First-principles data

Crystal  Symmetry  Method  Result
Sr2FeSnO6  P4/mmm  r2SCAN+U  interband ε2 (3 eV) 5.0; interband ε2 (5 eV) 1.1
RuLa5Ge2  Pbam  r2SCAN  interband ε2 (0.5 eV) 50; interband ε2 (0.75 eV) 31; interband ε2 (1 eV) 27; interband ε2 (1.25 eV) 24; interband ε2 (1.5 eV) 22; interband ε2 (2 eV) 19
In7Pd2Ca  I4/mmm  r2SCAN  interband ε2 (3 eV) 8.7; interband ε2 (5 eV) 4.8
In5Sc4Sr  P4/mmm  r2SCAN  interband ε2 (3 eV) 11; interband ε2 (5 eV) 9.6
RhPd2Te6  C2/m  r2SCAN+rVV10  interband ε2 (3 eV) 10; interband ε2 (5 eV) 4.9
AgGe5Te6  C2/m  r2SCAN+rVV10  interband ε2 (0.5 eV) 40; interband ε2 (0.75 eV) 15; interband ε2 (1 eV) 48; interband ε2 (1.25 eV) 71; interband ε2 (1.5 eV) 69; interband ε2 (2 eV) 44
MoTa2Si6  C222  r2SCAN  interband ε2 (0.5 eV) 38; interband ε2 (0.75 eV) 27; interband ε2 (1 eV) 14; interband ε2 (1.25 eV) 9.9; interband ε2 (1.5 eV) 12; interband ε2 (2 eV) 22
Nb2ZrGe2  P4/mbm  r2SCAN  interband ε2 (0.5 eV) 54; interband ε2 (0.75 eV) 53; interband ε2 (1 eV) 42; interband ε2 (1.25 eV) 35; interband ε2 (1.5 eV) 27; interband ε2 (2 eV) 23
Ga16Co3Tb4  P4/mmm  r2SCAN  interband ε2 (0.5 eV) 33; interband ε2 (0.75 eV) 31; interband ε2 (1 eV) 43; interband ε2 (1.25 eV) 37; interband ε2 (1.5 eV) 36; interband ε2 (2 eV) 30
Zn2Pd3Mg  P4/mmm  r2SCAN  interband ε2 (3 eV) 8.0; interband ε2 (5 eV) 6.1
Sn6InRu4  I-42m  r2SCAN  interband ε2 (0.5 eV) 26; interband ε2 (0.75 eV) 19; interband ε2 (1 eV) 20; interband ε2 (1.25 eV) 24; interband ε2 (1.5 eV) 18; interband ε2 (2 eV) 16
SrScZn2  P4/mmm  r2SCAN  interband ε2 (3 eV) 7.5; interband ε2 (5 eV) 6.0
Ag4BrF3  Cmmm  r2SCAN  interband ε2 (0.5 eV) 0.22; interband ε2 (0.75 eV) 0.17; interband ε2 (1 eV) 0.14; interband ε2 (1.25 eV) 0.13; interband ε2 (1.5 eV) 0.13; interband ε2 (2 eV) 0.29
Rh2PdTe4  C2/m  r2SCAN  interband ε2 (3 eV) 10; interband ε2 (5 eV) 6.5
orthorhombic cobalt ditelluride  Pnnm  r2SCAN  interband ε2 (3 eV) 15; interband ε2 (5 eV) 6.2
Zn2PtCa  Cmcm  r2SCAN  interband ε2 (0.5 eV) 66; interband ε2 (0.75 eV) 43; interband ε2 (1 eV) 43; interband ε2 (1.25 eV) 33; interband ε2 (1.5 eV) 26; interband ε2 (2 eV) 16
SnAu2BaGe  P4/nmm  r2SCAN  interband ε2 (0.5 eV) 62; interband ε2 (0.75 eV) 40; interband ε2 (1 eV) 24; interband ε2 (1.25 eV) 25; interband ε2 (1.5 eV) 18; interband ε2 (2 eV) 14
In2Ni2La  C2/m  r2SCAN  interband ε2 (0.5 eV) 55; interband ε2 (0.75 eV) 36; interband ε2 (1 eV) 33; interband ε2 (1.25 eV) 26; interband ε2 (1.5 eV) 20; interband ε2 (2 eV) 16
Ag7La3Si4  C2/m  r2SCAN  interband ε2 (0.5 eV) 53; interband ε2 (0.75 eV) 34; interband ε2 (1 eV) 26; interband ε2 (1.25 eV) 23; interband ε2 (1.5 eV) 23; interband ε2 (2 eV) 20
NbTa4Ge3  I4/mcm  r2SCAN  interband ε2 (0.5 eV) 73; interband ε2 (0.75 eV) 47; interband ε2 (1 eV) 39; interband ε2 (1.25 eV) 29; interband ε2 (1.5 eV) 25; interband ε2 (2 eV) 25
Zn2AgZr3  P4/mmm  r2SCAN  interband ε2 (3 eV) 12; interband ε2 (5 eV) 6.7
AgYYbS3  C2/m  r2SCAN  interband ε2 (3 eV) 2.7; interband ε2 (5 eV) 6.4
LaAg3Ga2  C2/m  r2SCAN  interband ε2 (0.5 eV) 97; interband ε2 (0.75 eV) 53; interband ε2 (1 eV) 36; interband ε2 (1.25 eV) 27; interband ε2 (1.5 eV) 20; interband ε2 (2 eV) 14
Ni12Sn3As  P4/mmm  r2SCAN  interband ε2 (3 eV) 8.9; interband ε2 (5 eV) 8.8
Sc3Ga2Al  Cmmm  r2SCAN  interband ε2 (0.5 eV) 13; interband ε2 (0.75 eV) 16; interband ε2 (1 eV) 22; interband ε2 (1.25 eV) 34; interband ε2 (1.5 eV) 40; interband ε2 (2 eV) 28
Ga2Sc  Imma  r2SCAN  interband ε2 (3 eV) 18; interband ε2 (5 eV) 12
Ga3ScCa  Cmcm  r2SCAN  interband ε2 (0.5 eV) 45; interband ε2 (0.75 eV) 21; interband ε2 (1 eV) 19; interband ε2 (1.25 eV) 23; interband ε2 (1.5 eV) 22; interband ε2 (2 eV) 16
Pd6MgP  R-3  r2SCAN  interband ε2 (3 eV) 9.9; interband ε2 (5 eV) 5.4
Mg2Rh5SnP2  P4/mbm  r2SCAN  interband ε2 (0.5 eV) 52; interband ε2 (0.75 eV) 43; interband ε2 (1 eV) 33; interband ε2 (1.25 eV) 19; interband ε2 (1.5 eV) 18; interband ε2 (2 eV) 14
Al2InNi9  P4/mmm  r2SCAN  interband ε2 (0.5 eV) 35; interband ε2 (0.75 eV) 56; interband ε2 (1 eV) 59; interband ε2 (1.25 eV) 51; interband ε2 (1.5 eV) 40; interband ε2 (2 eV) 22
GaSbTe2  R-3m  r2SCAN+rVV10  interband ε2 (3 eV) 9.8; interband ε2 (5 eV) 1.7
CoNb2Si2  Immm  r2SCAN  interband ε2 (3 eV) 16; interband ε2 (5 eV) 9.9